| crystal | symmetry | case | theory | result | experiment |
|---|---|---|---|---|---|
| V8NiPd2Pt | C2/m, monoclinic | - | r²SCAN | D_calc 9.020 g/cc; average nearest-neighbor distance 2.572 Å; cell length a 8.015 Å; unit-cell parameter b 6.702 Å; c-axis lattice parameter 6.319 Å; lattice angle β of the conventional cell 108.5 degrees | - |
| Pt4Au | I4/m, tetragonal | - | r²SCAN | D_calc 20.67 g/cc; average nearest-neighbor distance 2.785 Å; cell length a 6.344 Å; c-axis lattice parameter 3.902 Å; average distance from the Au site to its 12 nearest neighbors 2.816 Å | - |
| SrO | P63/mmc, hexagonal | hexagonal wurtzite as starting point | r²SCAN | D_calc 4.236 g/cc; average nearest-neighbor distance 2.465 Å; cell length a 4.270 Å; c-axis lattice parameter 5.144 Å; minimum nearest-neighbour distance for Sr 2.465 Å | SrO (cubic, Fm-3m): density = 5.1 g/cm³ (298 K) |
| Si4Ge2SnC | Cm | - | r²SCAN | D_calc 4.020 g/cc; average nearest-neighbor distance 2.187 Å; cell length a 13.36 Å; unit-cell parameter b 3.804 Å; c-axis lattice parameter 6.324 Å; lattice angle β of the conventional cell 93.38 degrees | - |
| Sr2Li2MgO2Se2 | I4/mmm | - | r²SCAN | D_calc 4.270 g/cc; average nearest-neighbor distance 2.393 Å; cell length a 4.088 Å; c-axis lattice parameter 18.77 Å; average distance from the Li site to its 4 nearest neighbors 2.555 Å | - |
| BeCd3Te4 | Pmm2, orthorhombic | - | r²SCAN | D_calc 5.611 g/cc; average nearest-neighbor distance 2.651 Å; cell length a 4.443 Å; unit-cell parameter b 8.949 Å; c-axis lattice parameter 6.376 Å; average distance from the Be site to its 4 nearest neighbors 2.515 Å | - |
| Ti2RuAl3 | P3m1 | - | r²SCAN | D_calc 4.848 g/cc; average nearest-neighbor distance 2.678 Å; cell length a 2.893 Å; c-axis lattice parameter 13.12 Å; average distance from the Ru site to its 12 nearest neighbors 2.722 Å | - |
| CdHg3Sn4Se4 | P3m1, trigonal | - | PBEsol | D_calc 8.072 g/cc; average nearest-neighbor distance 2.874 Å; cell length a 8.170 Å; c-axis lattice parameter 5.356 Å; mean Hg–neighbor distance (6 nearest neighbors) 3.021 Å; mean Cd–neighbor distance (6 nearest neighbors) 2.972 Å | - |
| Mo3Ir | P2/m, monoclinic | - | r²SCAN | D_calc 13.04 g/cc; average nearest-neighbor distance 2.670 Å; cell length a 2.705 Å; unit-cell parameter b 4.375 Å; c-axis lattice parameter 5.253 Å; lattice angle β of the conventional cell 100.4 degrees | - |
| Sn3Si5GeC3 | Cm | - | r²SCAN | D_calc 4.585 g/cc; average nearest-neighbor distance 2.102 Å; cell length a 6.427 Å; unit-cell parameter b 11.13 Å; c-axis lattice parameter 6.491 Å; lattice angle β of the conventional cell 109.3 degrees | - |
| Y4Hf3ZrSb4 | C2/m | - | r²SCAN | D_calc 8.097 g/cc; average nearest-neighbor distance 3.054 Å; cell length a 6.032 Å; unit-cell parameter b 16.56 Å; c-axis lattice parameter 6.032 Å; lattice angle β of the conventional cell 90.32 degrees | - |
| ScNbSn | P4/nmm, tetragonal | - | r²SCAN | D_calc 6.559 g/cc; average nearest-neighbor distance 2.927 Å; cell length a 4.099 Å; c-axis lattice parameter 7.733 Å; average distance from the Sn site to its 9 nearest neighbors 2.947 Å | - |
| Au5Pt | P4/mmm, tetragonal | - | r²SCAN | D_calc 19.08 g/cc; average nearest-neighbor distance 2.867 Å; cell length a 2.899 Å; c-axis lattice parameter 12.22 Å; average distance from the Au site to its 12 nearest neighbors 2.900 Å | - |
| HfTi2O6 | C2, monoclinic | - | r²SCAN | D_calc 5.408 g/cc; average nearest-neighbor distance 1.931 Å; cell length a 5.867 Å; unit-cell parameter b 8.486 Å; c-axis lattice parameter 5.306 Å; lattice angle β of the conventional cell 120.6 degrees | - |
| Nb6Mo3W | Amm2, orthorhombic | - | r²SCAN | D_calc 10.07 g/cc; average nearest-neighbor distance 2.772 Å; cell length a 4.566 Å; unit-cell parameter b 4.573 Å; c-axis lattice parameter 16.25 Å; mean Mo–neighbor distance (8 nearest neighbors) 2.785 Å | - |
| Hf2N2S | Immm, orthorhombic | - | r²SCAN | D_calc 8.426 g/cc; average nearest-neighbor distance 2.222 Å; cell length a 3.495 Å; unit-cell parameter b 4.119 Å; c-axis lattice parameter 11.42 Å; minimum nearest-neighbour distance for Hf 2.116 Å | - |
| zinc-blende HgTe | - | under biaxial strain of +1.5% in the (110) plane | r²SCAN | D_calc 7.549 g/cc; average nearest-neighbor distance 2.859 Å; shortest bond length from Hg to its first coordination sphere 2.859 Å; longest Hg bond length in the first coordination shell 2.867 Å; lattice strain Δd/d0 of the (110) planes -1.366 % | unstrained HgTe (zincblende, F-43m): density = 8.2 g/cm³ |
| CaZrGe2O7 | C2, monoclinic | - | r²SCAN | D_calc 4.368 g/cc; average nearest-neighbor distance 1.823 Å; cell length a 7.002 Å; unit-cell parameter b 8.817 Å; c-axis lattice parameter 4.885 Å; lattice angle β of the conventional cell 101.5 degrees | - |
| Mg3La | Pm-3m, cubic | - | r²SCAN | D_calc 3.114 g/cc; average nearest-neighbor distance 3.418 Å; cell length a 4.834 Å; average distance from the La site to its 12 nearest neighbors 3.418 Å | - |
| TiHfIr2 | P4/mmm, tetragonal | - | PBEsol | D_calc 16.13 g/cc; average nearest-neighbor distance 2.695 Å; cell length a 2.987 Å; c-axis lattice parameter 7.046 Å; average distance from the Ti site to its 14 nearest neighbors 2.864 Å | - |
| Zr5Mo2 | I4/mmm, tetragonal | - | r²SCAN | D_calc 7.451 g/cc; average nearest-neighbor distance 2.929 Å; cell length a 3.382 Å; c-axis lattice parameter 25.26 Å; average distance from the Zr site to the atoms in its nearest-neighbour shell 3.150 Å | - |
| Al3Ga2N4P | Imm2 | - | r²SCAN | D_calc 4.159 g/cc; average nearest-neighbor distance 1.954 Å; cell length a 3.265 Å; unit-cell parameter b 16.48 Å; c-axis lattice parameter 4.561 Å; mean Al–neighbor distance (2 nearest neighbors) 1.916 Å | - |
| Sc6Ni2RuIr3 | C2/m, monoclinic | - | r²SCAN | D_calc 9.070 g/cc; average nearest-neighbor distance 2.754 Å; cell length a 8.996 Å; unit-cell parameter b 6.428 Å; c-axis lattice parameter 7.113 Å; lattice angle β of the conventional cell 108.6 degrees | - |
| NaAlSn2O6 | R3, rhombohedral | - | HSE06 | D_calc 5.722 g/cc; average nearest-neighbor distance 1.975 Å; cell length a 5.227 Å; c-axis lattice parameter 14.11 Å; mean Sn–neighbor distance (6 nearest neighbors) 2.075 Å | - |